{"compound": "Ni2Au", "space_group": "Fd-3m, cubic", "method": "DFT-r2SCAN", "permittivity at 633 nm (ε1)": -8.6, "permittivity at 633 nm (ε2)": 18}
{"compound": "Pd2Sn", "space_group": "P63/mmc", "method": "DFT-r2SCAN", "permittivity at 633 nm (ε1)": -6.5, "permittivity at 633 nm (ε2)": 12}
{"compound": "Y3Pd2Sn4", "space_group": "C2/m, monoclinic", "method": "DFT-r2SCAN", "permittivity at 633 nm (ε1)": 4.4, "permittivity at 633 nm (ε2)": 16}
{"compound": "TiAu4", "space_group": "Immm, orthorhombic", "method": "DFT-r2SCAN", "permittivity at 633 nm (ε1)": 6.0, "permittivity at 633 nm (ε2)": 24}
{"compound": "Sc4GeTeSe2", "space_group": "P2/m, monoclinic", "method": "DFT-r2SCAN", "permittivity at 633 nm (ε1)": 4.7, "permittivity at 633 nm (ε2)": 11}
{"compound": "ordered Zr0.5Ti1.5C", "space_group": "P-3m1, trigonal", "method": "DFT-r2SCAN", "permittivity at 633 nm (ε1)": 3.7, "permittivity at 633 nm (ε2)": 12}
{"compound": "Mg2TiIr3", "space_group": "Cmmm", "method": "DFT-r2SCAN", "permittivity at 633 nm (ε1)": 0.84, "permittivity at 633 nm (ε2)": 20}
{"compound": "Pd2Pt3Ag", "space_group": "P-3m1", "method": "DFT-r2SCAN", "permittivity at 633 nm (ε1)": -18, "permittivity at 633 nm (ε2)": 18}
{"compound": "HfNb", "space_group": "P21/m, monoclinic", "method": "DFT-r2SCAN", "permittivity at 633 nm (ε1)": -8.4, "permittivity at 633 nm (ε2)": 15}
{"compound": "FePdPt2", "space_group": "R3m, rhombohedral", "method": "DFT-r2SCAN", "permittivity at 633 nm (ε1)": -11, "permittivity at 633 nm (ε2)": 22}
{"compound": "ZrRuPdIn", "space_group": "F-43m, cubic", "method": "DFT-r2SCAN", "permittivity at 633 nm (ε1)": 5.2, "permittivity at 633 nm (ε2)": 16}
{"compound": "LaY4Rh5", "space_group": "P4/mmm", "method": "DFT-r2SCAN", "permittivity at 633 nm (ε1)": -4.3, "permittivity at 633 nm (ε2)": 11}
{"compound": "TbPdSb", "space_group": "P63/mmc", "method": "DFT-r2SCAN", "permittivity at 633 nm (ε1)": 7.3, "permittivity at 633 nm (ε2)": 20}
{"compound": "MgRh5Al4", "space_group": "P4/mmm, tetragonal", "method": "DFT-r2SCAN", "permittivity at 633 nm (ε1)": -0.69, "permittivity at 633 nm (ε2)": 18}
{"compound": "TiVMo4", "space_group": "P4/mmm, tetragonal", "method": "DFT-r2SCAN", "permittivity at 633 nm (ε1)": -0.75, "permittivity at 633 nm (ε2)": 28}
{"compound": "Zr2AgZn", "space_group": "P4mm, tetragonal", "method": "DFT-r2SCAN", "permittivity at 633 nm (ε1)": -1.2, "permittivity at 633 nm (ε2)": 28}
{"compound": "Mo5SiP2", "space_group": "Immm, orthorhombic", "method": "DFT-r2SCAN", "permittivity at 633 nm (ε1)": 7.1, "permittivity at 633 nm (ε2)": 23}
{"compound": "Ca3MgCu2", "space_group": "C2/m", "method": "DFT-r2SCAN", "permittivity at 633 nm (ε1)": -9.5, "permittivity at 633 nm (ε2)": 7.2}
{"compound": "RhAuZn2", "space_group": "P4/mmm, tetragonal", "method": "DFT-r2SCAN", "permittivity at 633 nm (ε1)": 0.13, "permittivity at 633 nm (ε2)": 16}
{"compound": "Au2GaBi", "space_group": "C2/m, monoclinic", "method": "DFT-r2SCAN", "permittivity at 633 nm (ε1)": -23, "permittivity at 633 nm (ε2)": 20}
{"compound": "BaFeAl3", "space_group": "Pm-3m", "method": "DFT-r2SCAN", "permittivity at 633 nm (ε1)": 18, "permittivity at 633 nm (ε2)": 16}
{"compound": "Ba2Sr6PdAu", "space_group": "Fm-3m, cubic", "method": "DFT-r2SCAN", "permittivity at 633 nm (ε1)": -5.9, "permittivity at 633 nm (ε2)": 9.3}
{"compound": "Sc4MgAgGa2", "space_group": "R-3m, rhombohedral", "method": "DFT-r2SCAN", "permittivity at 633 nm (ε1)": -0.59, "permittivity at 633 nm (ε2)": 20}
{"compound": "LaAg2Au2", "space_group": "I4/mmm, tetragonal", "method": "DFT-r2SCAN", "permittivity at 633 nm (ε1)": -4.9, "permittivity at 633 nm (ε2)": 13}